DFT results

* 2H-AlN, O-on-N substitution neighboring a Ge-on-Al substitution (O_N–Ge_Al), charge -2, Cs symmetry: RPBE at r2SCAN's lattice average O–Al bond length (3 bonds of the defect O, 72-site supercell, single k-point) 1.812 Å
* corundum (Al2O3), O self-interstitial (O_i), charge -2, C2 symmetry: RPBE at r2SCAN's lattice average O–Al bond length (3 bonds of the defect O, 80-site supercell, single k-point) 1.882 Å